Simulation summary

C17H12FNO (P-1) | r²SCAN+rVV10 | heat of formation -0.1 eV atom⁻¹
monoclinic MnMgNaBr$_{5}$ (C2/c, monoclinic) | r²SCAN+U+rVV10 | heat of formation -1.5 eV atom⁻¹
BaZnGa3 (I-4m2) | r²SCAN | heat of formation -0.5 eV atom⁻¹
monoclinic Y$_{8}$As$_{3}$Se$_{4}$ (C2/m, monoclinic) | r²SCAN+rVV10 | heat of formation -1.8 eV atom⁻¹
TlGdSiSe4 (P21) | r²SCAN+rVV10 | heat of formation -1.1 eV atom⁻¹
monoclinic YCeTl$_{2}$S$_{4}$ (P2/m, monoclinic) | r²SCAN+rVV10 | heat of formation -1.7 eV atom⁻¹
Sm3FeAlS7 (P63) | r²SCAN | heat of formation -1.9 eV atom⁻¹
C10H19Cl2N5O2 (P-1) | r²SCAN+rVV10 | heat of formation -0.4 eV atom⁻¹
rhombohedral terbium trialuminide (R$\bar{3}$m, rhombohedral) | r²SCAN | heat of formation -0.5 eV atom⁻¹
MnRu6Al5 (Cmmm) | r²SCAN | heat of formation -0.6 eV atom⁻¹
monoclinic Mo$_{2}$Sc$_{2}$C$_{3}$ (C2/m, monoclinic) | r²SCAN | heat of formation -0.5 eV atom⁻¹
Ce2CuO2Se2 (P42/nmc) | r²SCAN | heat of formation -2.5 eV atom⁻¹